{"formula": "α-cristobalite SiO2(101) surface with 4.9 single silanol groups per nm²", "case": "band of the bend of OH bonded to Si (the lower in wavenumber of 2 such; 2 modes per cell) at the reacting site after the step O-HfCl3* + N2H4 → O-HfCl2(NHNH2)* + HCl (earlier: HfCl4 binds at O-H and loses Cl as HCl), 1.6 nm² per periodic cell", "xc": "DFT (PBEsol)", "remark": "such values missed their lab check in r2SCAN+rVV10; the product may have lower forms; less sure, as it couples to atoms that were held", "intensity-weighted band centre (harmonic) [cm-1]": 809}
{"formula": "a free-standing (-111) film of 3 cation layers cut from monoclinic (P21/c) HfO2", "case": "with 4 H2O taken up on each face per 44 Å² cell", "xc": "r2SCAN on r2SCAN+rVV10 geometries", "remark": "not checked against measurements", "total energy referenced to the bulk monoclinic (P21/c) crystal and isolated H2O molecules at T = 0 K [meV per cation]": -192.0}
{"formula": "low-density amorphous InGaZnO4 (5.53 g/cm³)", "case": "O atom (neighbours In at 2.06 Å (which has 6 O), In at 2.12 Å (5 O), In at 2.13 Å (6 O); 3.21 Å from the defect) at an O vacancy (charge +1; the missing O was bonded to 3 In and 1 Ga; nearest metals In at 1.7 Å, Ga at 2.0 Å, In at 2.5 Å, In at 2.5 Å and Zn at 3.3 Å)", "xc": "HSE06 on r2SCAN geometries", "remark": "not checked against measurements; a learned potential made the glass; this form is never the stable one in HSE06", "isotropic hyperfine interaction constant of the ¹⁷O nucleus [MHz]": -38.8, "¹⁷O hyperfine principal value (smallest in magnitude) [MHz]": -28.9, "¹⁷O hyperfine tensor eigenvalue of second-largest magnitude [MHz]": -29.1, "largest-magnitude principal value of the ¹⁷O hyperfine tensor [MHz]": -58.3}
{"formula": "a-InGaO (In:Ga = 3:1)", "case": "O atom (bonded to 4 In; 3.86 Å from the defect) at an O vacancy holding one H (charge -1; as H on metal; the missing O was bonded to 1 In and 2 Ga; nearest metals Ga at 1.8 Å, In at 2.0 Å, Ga at 2.7 Å, Ga at 3.0 Å and Ga at 3.5 Å)", "xc": "DFT (r2SCAN)", "remark": "such values missed their lab check; a learned potential made the glass; it may ionize in a larger cell; metals trap two of the electrons, and in HSE06 such forms are almost never as stable as charge +1; the sign means little, as η is near 1", "¹⁷O quadrupole coupling C_Q (eQV_zz/h) [MHz]": 1.18, "EFG asymmetry parameter η": 0.94}
{"formula": "zinc-blende GaP", "sg": "F-43m", "case": "Zn on Ga's site, in the growth that favours it most, with chemical potentials relative to the elements of -0.2 eV for Zn and -0.65 eV for Ga", "xc": "r2SCAN with HSE06 band edges", "remark": "not checked against measurements", "E_f(q = -1, E_F = E_VBM) [eV]": 0.95, "defect formation energy with E_F halfway between the VBM and CBM [eV]": -0.17}
{"formula": "Br/Mo(321) adlayer system with atomic Br", "case": "slab cell with a surface area of 1.11 nm²", "xc": "optB88-vdW//rev-vdW-DF2", "mean formation energy per adsorbate at 8.1 per nm², against Br2(g) [eV]": -2.60, "mean formation energy per adsorbate at 9.0 per nm², against Br2(g) [eV]": -2.42, "mean formation energy per adsorbate at 10.8 per nm², against Br2(g) [eV]": -2.15}
{"formula": "CoSi", "sg": "P213", "case": "substitutional Cl on the Si site (Cl_Si)", "xc": "DFT (r2SCAN)", "remark": "not checked against measurements", "ΔE_f relative to the most stable Cl site (Co-rich limit set by E_f = 0 for a native defect) [eV]": 0.00, "ΔE_f relative to the most stable Cl site (Si-rich limit set by E_f = 0 for a native defect) [eV]": 0.00, "E_f − E_f,min for Cl sites at mid-range chemical potentials [eV]": 0.00}
{"formula": "Si2N2O", "sg": "Cmc21", "case": "B on Si's site, in its lowest form at each charge", "xc": "DD-r2SCAN", "remark": "not checked against measurements", "lowest principal value of the force dipole tensor at defect charge q = -1, Fermi level at the top of the valence band (positive when it dilates the crystal) [eV]": -6.9, "P_2 (principal elastic dipole components ordered P_1 ≤ P_2 ≤ P_3, positive = expansive), q = -1, E_F = E_VBM [eV]": -5.7, "P_1 in the -1 charge state for E_F = E_v (elastic dipole principal values ordered P_1 ≥ P_2 ≥ P_3, positive for dilatation of the crystal) [eV]": -5.0}
{"formula": "aqueous conversion of [MoO2(H2PO4)2(H2O)2] (distorted octahedral, singlet, ligand bound by 2 phosphoryl O, protonated at phosphoryl O ×4) to [MoO2(H2PO4)(H3PO4)(OH)(H2O)] (octahedral, singlet, ligand bound by 2 phosphoryl O, protonated at phosphoryl O ×5)", "case": "balanced by liquid water; ligand, in any protonation state: phosphate", "xc": "ωB97M-V/SMD//B3LYP-D4 with no outer waters", "remark": "not checked against measurements", "standard Gibbs free energy change at 25 °C [kJ/mol]": -8.9}
{"formula": "Ga2BaH2", "sg": "P-3m1", "case": "r2SCAN-optimized geometry", "xc": "PBEsol + Boltzmann transport with a constant mean free path", "remark": "the same calculation in r2SCAN missed its lab check; the mean Hall coefficient's sign depends on the scattering that is assumed", "ordinary low-field Hall coefficient R_H for B ∥ a at 295 K (negative for electrons) [×10⁻¹⁰ m³/C]": -67.1, "R_H (ordinary, B → 0, B ∥ c, T = 295 K, negative if electron-like) [×10⁻¹⁰ m³/C]": 40.8, "ordinary ⟨R_H⟩ (295 K, B → 0, orientation average) [×10⁻¹⁰ m³/C]": -31.2}
{"formula": "bare (111)-oriented platinum surface", "case": "ordered monolayer of the thiol C6H6S (R-SH → RS* + ½ H2, R = phenyl), surface density 3.75 molecules per nm², 1 in each cell", "xc": "r2SCAN+rVV10 on rev-vdW-DF2 geometries", "remark": "not checked against measurements", "average reaction energy per adsorbate (uncoated surface and gas as reference, negative = favourable) [eV]": -1.99, "WF of the uncoated surface [eV]": 5.85}
{"formula": "Si-terminated Mo3Si(110) slab with adsorbed cyclo[CH(SiCl3)CHCHCHCH]", "xc": "detailed balance with unit sticking on r2SCAN+rVV10//rev-vdW-DF2", "remark": "the same calculation in rev-vdW-DF2 missed its lab check on binding energies", "common logarithm of the desorption rate coefficient k_des in s⁻¹ at 200 °C": 10.1, "common logarithm of the desorption rate coefficient k_des in s⁻¹ at 300 °C": 11.5, "common logarithm of the desorption rate coefficient k_des in s⁻¹ at 400 °C": 12.5}